First-principles data

## AlH₂I(ads) → AlHI(ads) + H(ads) on Al-terminated γ-TiAl(110)
harmonic transition-state theory on optB88-vdW//rev-vdW-DF2 results
remark: the same calculation in rev-vdW-DF2 missed its lab check on barriers; a bond is so stretched that an adsorbate may be little more than its pieces
lg(k_fwd/s⁻¹) at 200 °C: 11.3
lg(k_fwd/s⁻¹) at 300 °C: 11.6
lg(k_fwd/s⁻¹) at 400 °C: 11.8

## CH₃CCH* → CH₂CCH* + H* on the Si-terminated NiSi₂(111) surface
harmonic transition-state theory on rev-vdW-DF2 results
remark: this method missed its lab check on barriers
lg(k_fwd/s⁻¹) at 200 °C: 2.9
lg(k_fwd/s⁻¹) at 300 °C: 4.6
lg(k_fwd/s⁻¹) at 400 °C: 5.7
base-10 logarithm of the per-site reverse rate constant in s⁻¹ at 300 °C and unit coverages: 7.6
log10 of the reaction probability per gas-surface collision at 300 °C: 0.0